Computed values

## CuGa$_{3}$Gd [I4mm]
r2SCAN+rVV10 results
remark: the magnetic order is undecided
net magnetic moment: 1.42 μB/atom